With DFT (PBEsol), we obtain for intergranular diffusion of P along the Σ5 (001) twist grain boundary of fcc Rh (remark: the same calculation in r2SCAN missed its lab check) a migration energy of the substitutional phosphorus–rhodium vacancy complex along [310] of 0.84 eV, a migration energy of the substitutional phosphorus–rhodium vacancy complex along [-130] of 0.83 eV and a P interstitial(cy) migration barrier along [310] of 1.25 eV.